DFT results

cubic Ca3SbO (Pm-3m)
functional: DFT (r2SCAN)
magnetic moment per atom: 0.00 μB/atom

rhombohedral calcium scandium telluride CaScTe2 (R-3m)
functional: DFT (r2SCAN)
magnetic moment per atom: 0.00 μB/atom